Relaxed structures from a DFT study of the reaction Si3H8* → SiH3SiHSiH3* + H* on Si-terminated tetragonal MoSi2(112) precovered with 3.6 (Cp) per nm²

They can include metastable forms and reference structures, such as a clean host or a free molecule. Learned potentials proposed many of the starting structures, and made any amorphous part.

A slab (C30H30Mo32Si80), relaxed in rev-vdW-DF2 with the first 64 atoms held:
172
Lattice="12.8556 0 0 -0.0108 12.8556 0 0 0 30" pbc="T T F"
Si 0.033 0.033 6
Si 6.461 0.033 6
Si 3.244 3.247 6
Si 9.672 3.247 6
Si 0.028 6.461 6
Si 6.456 6.461 6
Si 3.239 9.675 6
Si 9.667 9.675 6
Si 4.03 0.817 6.673
Si 10.458 0.817 6.673
Si 0.814 4.031 6.673
Si 7.242 4.031 6.673
Si 4.025 7.245 6.673
Si 10.453 7.245 6.673
Si 0.808 10.459 6.673
Si 7.236 10.459 6.673
Mo 1.63 1.631 7.321
Mo 8.058 1.631 7.321
Mo 4.841 4.845 7.321
Mo 11.269 4.845 7.321
Mo 1.624 8.059 7.321
Mo 8.052 8.059 7.321
Mo 4.836 11.273 7.321
Mo 11.263 11.273 7.321
Si 5.657 2.445 7.968
Si 12.085 2.445 7.968
Si 2.44 5.659 7.968
Si 8.868 5.659 7.968
Si 5.652 8.873 7.968
Si 12.079 8.873 7.968
Si 2.435 12.087 7.968
Si 8.863 12.087 7.968
Si 0.015 0.015 8.641
Si 6.443 0.015 8.641
Si 3.226 3.229 8.641
Si 9.654 3.229 8.641
Si 0.01 6.443 8.641
Si 6.438 6.443 8.641
Si 3.221 9.657 8.641
Si 9.649 9.657 8.641
Mo 4.042 0.829 9.289
Mo 10.47 0.829 9.289
Mo 0.826 4.043 9.289
Mo 7.253 4.043 9.289
Mo 4.037 7.257 9.289
Mo 10.465 7.257 9.289
Mo 0.82 10.471 9.289
Mo 7.248 10.471 9.289
Si 1.642 1.643 9.937
Si 8.069 1.643 9.937
Si 4.853 4.857 9.937
Si 11.281 4.857 9.937
Si 1.636 8.071 9.937
Si 8.064 8.071 9.937
Si 4.847 11.285 9.937
Si 11.275 11.285 9.937
Si 5.639 2.427 10.609
Si 12.066 2.427 10.609
Si 2.422 5.641 10.609
Si 8.85 5.641 10.609
Si 5.633 8.855 10.609
Si 12.061 8.855 10.609
Si 2.417 12.069 10.609
Si 8.845 12.069 10.609
Mo 0.017 0.018 11.247
Mo 6.449 0.008 11.259
Mo 3.221 3.232 11.255
Mo 9.657 3.229 11.252
Mo 0.016 6.436 11.256
Mo 6.437 6.443 11.251
Mo 3.22 9.657 11.257
Mo 9.643 9.661 11.258
Si 10.456 0.81 11.849
Si 4.028 0.804 11.862
Si 0.802 4.036 11.87
Si 7.24 4.023 11.862
Si 4.022 7.239 11.852
Si 10.445 7.237 11.863
Si 0.8 10.457 11.861
Si 7.225 10.464 11.872
Si 1.64 1.622 12.74
Si 4.857 4.839 12.736
Si 1.613 8.071 12.737
Si 8.053 1.646 12.751
Si 11.286 4.843 12.781
Si 8.064 8.052 12.752
Si 4.851 11.274 12.794
Si 11.282 11.275 12.753
Mo 5.626 2.415 13.122
Mo 8.843 5.629 13.118
Mo 12.046 8.843 13.122
Mo 2.407 12.058 13.125
Mo 12.058 2.403 13.156
Mo 2.409 5.628 13.167
Mo 5.622 8.831 13.156
Mo 8.83 12.056 13.17
Si 3.29 3.224 13.836
Si 6.489 6.444 13.845
Si 9.714 9.644 13.847
Si 0.068 0.016 13.857
Si 6.476 0.038 13.861
Si 9.655 3.282 13.856
Si 0.051 6.46 13.852
Si 3.221 9.702 13.852
Si 10.418 0.796 14.299
Si 3.991 7.212 14.306
Si 4.039 0.722 14.464
Si 0.954 3.792 14.469
Si 7.174 4.039 14.455
Si 10.511 7.082 14.463
Si 7.375 10.221 14.471
Si 0.764 10.425 14.454
H 12.675 4.654 16.293
H 11.238 11.215 16.265
H 2.625 0.638 16.405
C 3.727 0.713 16.388
H 7.979 1.774 16.45
H 5.912 3.462 16.39
C 6.957 3.816 16.373
C 0.741 4.037 16.364
C 10.208 7.059 16.384
H 9.107 7.163 16.41
C 0.473 10.286 16.381
C 7.17 10.391 16.388
H 6.278 11.046 16.371
H 0.198 9.222 16.47
H 10.383 4.797 16.609
C 12.235 11.243 16.704
H 4.243 11.372 16.654
H 2.198 5.731 16.811
H 6.153 8.396 16.83
H 12.629 2.042 16.887
C 7.911 2.781 16.86
C 10.714 5.779 16.941
H 8.718 11.99 16.872
H 3.922 2.89 16.995
H 10.761 9.162 17.023
C 4.425 12.399 16.964
C 4.265 1.867 17.139
C 1.784 4.771 17.121
C 6.925 9.112 17.11
C 8.29 11.021 17.129
C 0.489 2.813 17.17
H 6.643 5.919 17.198
C 10.924 8.098 17.154
C 1.592 10.706 17.248
C 7.188 4.978 17.266
H 2.545 10.183 17.301
C 12.702 12.138 17.625
C 8.619 3.301 17.903
C 11.625 6.057 17.919
C 5.298 12.838 17.918
C 5.194 1.423 18.033
C 11.762 7.495 18.045
C 1.216 11.803 17.965
H 12.146 0.111 18.051
C 7.809 9.017 18.141
C 2.082 4.065 18.247
C 8.161 4.656 18.163
C 8.653 10.202 18.155
C 1.284 2.849 18.274
H 9.405 2.791 18.462
H 12.18 5.324 18.504
H 5.981 12.218 18.498
H 5.779 2.043 18.712
H 12.432 8.001 18.741
H 1.839 12.347 18.674
H 7.89 8.189 18.846
H 8.558 5.306 18.942
H 9.452 10.389 18.872
H 2.809 4.349 19.008
H 1.336 2.091 19.056
